Calculated properties

DFT (r2SCAN) run on ZnLi3Ir2Mg2 (space group C222) (remark: doubtful: the cell and its end members may not have kept one structure) finished: energy of mixing ΔE_mix (reference states: MgIrZn2 and MgIrLi2, both in space group I4/mmm) = -30.82 meV/atom